Within DFT (PBE), the (010) surface of CaF2 (Pmc21) (12.5 Å film) is found to have a surface energy γ of 0.63 J/m^2. Measurements on CaF2 (phase not stated) find a surface energy of 0.45 J/m² (78 K).
The (110) surface of TiCo₂Al (P4/mmm, no. 123) (6.2-Å-thick slab) was studied in DFT (PBE), where its surface energy γ equals 1.89 J/m^2.
The (001) surface of rock-salt lead telluride (Fm3̄m, no. 225) (12.9-Å-thick slab) was studied in PET-OMat-S (machine-learned potential), where its surface energy γ equals 0.10 J/m^2.
Within DFT (PBEsol), the (001) surface of AgCuSn (I4/mmm, no. 139) (12.8-Å-thick slab) (remark: doubtful: it includes the strain energy of another functional's geometry) is found to have a surface energy γ of 0.71 J/m^2.